| Crystal | Symmetry | System | Method | Remark | Result |
|---|---|---|---|---|---|
| Ag3Sn | Fm-3m, #225 | (110)-oriented surface, top layer Ag3Sn, then Ag3Sn | r2SCAN | - | Δz of surface Ag (positive away from the slab center) -0.07 Å; Δz of surface Sn (positive away from the slab center) 0.19 Å |
| Cs2Mo3As3 | P-6m2 | (21-30) surface, ending in As (out of CsAs2) over As (out of CsMoAs), Mo (out of CsMo), Mo (out of MoAs) and As | r2SCAN+rVV10 | - | workfunction 3.9 eV |
| Sc4PSe2S | P2/m | (10-1) surface, ending in Sc over SeS | r2SCAN | - | workfunction 2.8 eV |
| dirubidium chromate | Pnma, #62 | (010)-oriented surface, top layer O, then Rb2CrO2, from the bulk band edges | r2SCAN | - | E_vac − E_CBM 3.2 eV |
| Ga3AlO6 | P-1, #2 | (001)-oriented surface, top layer 2 O, then GaAl, from the bulk band edges | r2SCAN | - | E_vac − E_CBM 4.8 eV |
| P0.25Ga0.75N | P6_3mc, #186 | random mixed crystal | HSE06 | The cell didn't keep the structure that is given, since its atoms moved up to 1.6 Å from their sites, so its values are those of a distorted form | theoretical Eg^SOC 1.49 eV |
| Y2PTe | P63/mmc | (10-11) surface, ending in half a plane of P over Te | r2SCAN+rVV10 | - | mean in-plane tensile surface stress 0.2 N/m |
| bismuth fluoride | Pnma, #62 | (011)-oriented surface, top layer F, then Bi | r2SCAN | - | surface energy 0.4 J/m² |
| hexagonal Sb2Te | P-3m1 | dilute Hf solute | r2SCAN+rVV10 | it replaces Sb; with a chemical potential of 0.0 eV for the replaced atom | solution enthalpy referenced to the pure solute element -1.48 eV |
| PbSnTe2 | R-3m, #166 | (10-11)-oriented surface, top layer half a layer of Sn, then Te | r2SCAN+rVV10 | - | Δz of surface Sn (positive away from the slab center) -0.37 Å |
| Co2As | Amm2 | (011) surface, ending in Co over As | r2SCAN | - | workfunction 4.6 eV |
| ZrVF6 | Fm-3m, #225 | (100)-oriented surface, top layer half a layer of F, then ZrVF4, 2 F and ZrVF4, from the bulk band edges | HSE06 | - | E_vac − E_CBM 2.5 eV |